First-principles data

a-Ga-Zn-O (cation ratio Ga:Zn = 5:1), O atom (bonded to 1 Ga and 2 Zn; 2.58 Å from the defect) at interstitial H (charge -1; as a hydroxyl; nearest metals Ga at 2.4 Å, Ga at 2.6 Å, Zn at 2.7 Å, Ga at 3.0 Å and Ga at 3.2 Å) by LAK on r²SCAN geometries (remark: such values missed their lab check; a learned potential made the glass; metals trap two of the electrons; includes a lasting rearrangement of the glass) → quadrupole coupling C_Q of ¹⁷O 4.35 MHz